Computed values

ZrB2 (space group P6/mmm), Y on Zr's site by RPBE on r2SCAN geometries (remark: not checked against measurements; may not be converged with the cell's size) => solution energy of Y relative to bulk Y and bulk Zr 1.22 eV
TiSi2 (space group Cmcm), Be on Ti's site by PBEsol on r2SCAN geometries (remark: not checked against measurements) => solution energy of Be relative to bulk Be and bulk Ti 3.87 eV
titanium interstitial in hydrogenated SiCN glass, 21 at.% hydrogen, defect charge +1, E_F at mid-gap, mean over cells (lowest-energy site in each) by r2SCAN+rVV10 on r2SCAN geometries (remark: not checked against measurements; the glass is a bond-switching model; the guest binds to a flaw of the glass in some cells) => incorporation energy with respect to bulk Ti -1.81 eV, solution energy relative to an isolated Ti atom -6.69 eV
tetragonal TiAl3 (space group I4/mmm, tetragonal), one I atom captured by the Ti monovacancy, I coordination: 3 Ti + 9 Al, one Al shifted from Al site to Ti site, includes vacancy creation, I source: HI (H2 evolved), reference for removed Ti: pure element by r²SCAN (remark: not checked against measurements) => dissolution energy neglecting zero-point vibrations 4.79 eV, zero-point-corrected energy of solution ΔE_sol 4.81 eV